amorphous phase of HfO2, reaction Hf-O + CH3OH → Hf-OCH3 + H-O of one molecule with one Hf-O bond, one typical site: 2.17 Å bond, attacked Hf with 7 O neighbors, leaving O with 4 Hf neighbors, angles to the bond 101°, 106° and 130° | r2SCAN+rVV10 (remark: a learned potential made the glass; other bonds change too) | zero-point vibrational energy correction for the pre-reactive complex with respect to the separated molecule and glass 0.17 eV
two-atom system of uncharged Mg and La in free space, ΔE = E_pair − ΣE_atom, lowest electronic state identified | scalar-relativistic CCSD(T) (remark: not checked against measurements) | pair potential V(r) at r = 0.6 Å 734.0 eV | pair potential V(r) at r = 0.7 Å 444.8 eV | pair potential V(r) at r = 0.8 Å 275.7 eV | pair potential V(r) at r = 0.9 Å 179.4 eV | pair potential V(r) at r = 1 Å 123.4 eV | pair potential V(r) at r = 1.1 Å 88.50 eV
amorphous SiO2 with 4.1 OH per 100 Å² of surface, HfCl4 adsorbed on a full inhibitor layer of CF3COOH (bound by CF3COOH + OH* → C2O2F3* + H2O; 3.4 per nm²), 1.45 nm² slab cell, gas phase at 10 Pa | transition-state theory on optB88-vdW//r2SCAN+rVV10 (remark: not checked against measurements; one patch of a glass that a learned potential made; the slab has a lower form; with estimated vibrations) | log10 of the equilibrium fractional coverage by the intact molecule at 250 °C, ignoring reactions -6.6
diamond cubic elemental silicon (No. 227), zinc–selenium complex (ZnSi–SeSi), charge 0, atom: Se with 3 Si at 2.45 Å and 1 Zn at 2.63 Å, part of the defect | r2SCAN ΔSCF (remark: such values missed their lab check, which had only other elements; one k-point can split like atoms by about 0.3 eV; less sure, as charge may have moved towards the hole) | Se 3d core-level binding energy shift relative to substitutional Se on the Si site in charge state 0 0.43 eV | core-hole screening contribution to the Se 3d binding-energy shift with respect to substitutional Se_Si with charge 0 0.23 eV
wurtzite zinc(II) oxide, vacancy–nitrogen complex (VO–NO), charge +1, atom: O with 4 Zn at 1.89 to 2.02 Å, 3.2 Å from the defect | r2SCAN | O Bader charge q (ground state) -1.26 e | shift in the QTAIM atomic charge of O from its value in the defect-free crystal 0.01 e
amorphous InGaZnO4 of low density (4.75 g/cm³), In atom (neighbours O at 2.01, 2.05, 2.10, 2.14 and 2.49 Å; nearest metal Zn at 2.91 Å; 2.79 Å from the defect) at interstitial H (charge 0; as H on metal; nearest metals In at 2.3 Å, In at 2.5 Å, In at 2.6 Å, Ga at 2.7 Å and In at 2.8 Å) | HSE06 on r2SCAN geometries (remark: a learned potential made the glass; the structure isn't a minimum in HSE06; this method's Ga and In couplings were 30 to 70% too small in two measured radicals; the isotropic part lacks core polarization; this form is never the stable one in HSE06) | isotropic hyperfine constant A_iso of ¹¹⁵In -51.7 MHz | ¹¹⁵In HFCC (smallest-magnitude principal component) -50.2 MHz | ¹¹⁵In hyperfine interaction along the principal axis of second-strongest coupling -51.8 MHz | strongest principal hyperfine coupling to the indium-115 nucleus -53.2 MHz
Ag at the Σ9 (114)[1-10] symmetric tilt grain boundary in bcc Mo, substituting for Mo 1.9 Å from the boundary plane, one solute atom per 0.84 nm² | r2SCAN (remark: this method missed its lab check) | ΔE_seg (bulk Mo substitutional reference, negative = exothermic segregation) -0.63 eV
bare (110) face of RuAl, surface Al atom (bonded to 6 Ru and 4 Al, and to Cl of the adsorbate; 0.1 Å below the adsorbate-free surface's top heavy atom; one of 3 alike) beside reacted Si2Cl6 (split into Cl3Si2 (on Ru) and 3 × Cl (on Al and Ru)), adsorbate coverage of 1.00 per nm² | RPBE ΔSCF on r2SCAN+rVV10 geometries (remark: its lab check passed, but had no case like this; its calibration, in a metal, may not carry over; other products may be lower) | Al 2p3/2 BE (vs. EF, one-point calibration to experiment) 72.31 eV
dissociative (e,2e) ionization of gas-phase B(OH)3 to OH⁺ and neutral B(OH)2 | B2GP-PLYP-D3(BJ)//ωB97X-D3(BJ) (remark: not checked against measurements) | thermochemical threshold at 0 K 19.16 eV
amorphous Si3N4 with surface densities of 4.3 NH2 and 4.3 NH per nm², reaction [C5H7O2]* + HfCp2Cl2 → Cl* + [C5H7O2]Hf(C5H5)2Cl (HfCp2Cl2 = dichlorobis(cyclopentadienyl)hafnium) at a full inhibitor layer of acetylacetone (enol) (bound by Hacac + NH2* → C5H7O2* + NH3; 3.4 per nm²), less one molecule per cell,, lateral cell area: 1.16 nm² | optB88-vdW//r2SCAN+rVV10 (remark: not checked against measurements; a spectator ligand has slipped on or left its metal; its edge-sharing tetrahedra may be unusually reactive; one patch of a glass that a learned potential made; the slab has a lower form) | reaction energy before product desorption, relative to the separated reactants -0.71 eV
In-Ga-O in the amorphous phase (In:Ga at. ratio 3:1), O atom (neighbours Ga at 1.86 Å (which has 4 O), In at 2.07 Å (5 O), In at 2.08 Å (5 O); 3.33 Å from the defect) at an O vacancy holding one H (charge +1; as H on metal; the missing O was bonded to 3 In and 1 Ga; nearest metals In at 2.1 Å, In at 2.4 Å, In at 2.5 Å, Ga at 3.2 Å and Ga at 3.4 Å) | LAK on r2SCAN geometries (remark: such values missed their lab check; a learned potential made the glass; includes a lasting rearrangement of the glass) | nuclear quadrupole coupling constant C_Q of ¹⁷O 3.39 MHz | quadrupolar asymmetry parameter ηQ 0.58
reaction Rh(C2H4)2(Cp)* → Rh(C2H4)(Cp)* + C2H4* on Rh(111) precovered with 3.8 NH per nm², simulation cell of 1.57 nm² in the surface plane | optB88-vdW//rev-vdW-DF2 (remark: the same calculation in rev-vdW-DF2 missed its lab check on clean surfaces' barriers; any barrier to entering the layer is left out; only an estimate, as no saddle converged) | ETS − E(gas-phase reactant) 0.14 eV
*CH2CHCH2 → *CH2CCH2 + *H over Ir(211) | optB88-vdW//rev-vdW-DF2 (remark: the same calculation in rev-vdW-DF2 missed its lab check) | activation barrier relative to the adsorbed reactant 0.79 eV
proton dissociation step [Cr(C3H4N2)(H2O)5]^3+ <=> [Cr(C3H4N2)(OH)(H2O)4]^2+ + H^+ in water, ligand, in any protonation state: pyrazole | ωB97M-V/SMD//B3LYP-D4 with 12 explicit outer waters (remark: this method missed its lab check; the method's mean absolute error on like measurements is 1.6 log units) | negative base-10 logarithm of the acid dissociation constant at 25 °C 2.4 | standard molar Gibbs energy of reaction at 25 °C 13.9 kJ mol⁻¹
gas-phase dissociative ionization e⁻ + SnHMe → SnH⁺ + CH3 + 2 e⁻ | ωB97M-V//ωB97X-D3(BJ) (remark: not checked against measurements) | thermochemical threshold at 0 K 9.58 eV
AbA BcB-stacked parallel heterobilayer of WS2 atop MoS2, site order bottom to top, uppercase = anion, coherently strained layers, symmetric double-gate doping, Tel = 300 K, fixed ions | LDA (remark: not checked against measurements) | proportion of carriers residing in layer 1 from the bottom for a total sheet electron density of 0.3×10¹³ cm⁻² 0.82 | proportion of carriers residing in layer 2 from the bottom for a total sheet electron density of 0.3×10¹³ cm⁻² 0.18 | proportion of carriers residing in layer 1 from the bottom for a total sheet electron density of 1×10¹³ cm⁻² 0.80 | proportion of carriers residing in layer 2 from the bottom for a total sheet electron density of 1×10¹³ cm⁻² 0.20 | proportion of carriers residing in layer 1 from the bottom for a total sheet electron density of 3×10¹³ cm⁻² 0.76 | proportion of carriers residing in layer 2 from the bottom for a total sheet electron density of 3×10¹³ cm⁻² 0.24